DFT results

r²SCAN run on Cu2O (Pn-3m), Co migration by the interstitial mechanism, cuprite, charge 0, unpaired electrons: 3 (remark: The search reached its limit of time before it had tried every likely hop, so a lower path is likelier than usual; Not every hop of the path was converged in the final supercell) finished: energy barrier for three-dimensional migration = 0.76 eV
CCSD(T) embedded in RPA+ run on zinc-blende GaP, interstitial N (N_i) diffusion, charge state -1 (remark: The region's orbitals weren't clearly set apart from the rest in both structures, so the two regions may not be alike) finished: migration barrier in all three dimensions = 1.96 eV
HSE06 run on zinc-blende GaAs, interstitial Cr (Cr_i) diffusion, charge state +1, unpaired electrons: 5 finished: migration barrier in all three dimensions = 0.50 eV
r²SCAN run on zinc-blende InP, Mg–vacancy pair moving on the In sublattice, charge state -4 (remark: The guest and the vacancy have formal charges of one sign, so they may repel, and be kept together only by the definition; In r2SCAN a form with the empty site further from the guest, or the host further rearranged, lies up to 0.2 eV below the lowest compact form) finished: energy barrier for three-dimensional migration = 1.62 eV, energy of the highest saddle point for an impurity jump = 1.23 eV
CCSD(T) embedded in RPA+ run on SiC, Pd migration by the interstitial mechanism, 3C, charge 0 (remark: this method missed its lab check) finished: migration barrier in all three dimensions = 2.11 eV
r²SCAN run on ordered zinc-blende In0.5Ga0.5As, interstitial K (K_i) diffusion, charge state +1 finished: migration barrier in all three dimensions = 1.04 eV
HSE06 run on bixbyite Y2O3, Sc–vacancy pair moving on the Y sublattice, charge state -3 finished: energy barrier for three-dimensional migration = 2.60 eV, energy of the highest saddle point for an impurity jump = 2.60 eV
r²SCAN run on monoclinic HfO2, vacancy-mediated O self-diffusion, charge state +2 (remark: not checked against measurements) finished: activation barrier for one jump of 2.65 Å (third-shortest jump length) = 0.88 eV